PET-OMat-S (machine-learned potential) predicts that La2AuAg3 (Pmm2) (at 1 GPa) has an average volume per atom of 24 Å3/atom.

HSE06 gives CaAuAl (P-62m) a formation energy from the elements of -0.6 eV/atom.

r2SCAN+D3(BJ) predicts that B2S3 (Cmc21) has a static dielectric constant ε0 of 8.

HSE06 predicts that T′-La2CuO4 (-1.5% biaxial strain in the (100) plane) has a calculated Eg of 0.0 eV.

r2SCAN predicts that LiRu2Si (Fm-3m) has a calculated Eg of 0.0 eV.

SCAN gives Al5P4As (I-4m2) (-1.2% uniaxial strain along [100]) a calculated Eg of 1.7 eV.

GW (G₀W₀@r2SCAN) predicts that AlGa4N4P (Cm) has a calculated Eg of 1.3 eV.

WC gives Hf3VP4 (P3m1) a formation energy from the elements of -1.2 eV/atom.

r2SCAN gives MgTlBiCl6 (P312) a static dielectric constant ε0 of 10.

r2SCAN predicts that PtZn3 (I4/mmm) has an average volume per atom of 14 Å3/atom.

HISS+SOC gives InAlPAs (Cm) a calculated Eg^dir of 2.232 eV.

r2SCAN predicts that SrYScTe4 (P2/m) (+2.4% biaxial strain in the (001) plane) has a calculated Eg^dir of 1.077 eV.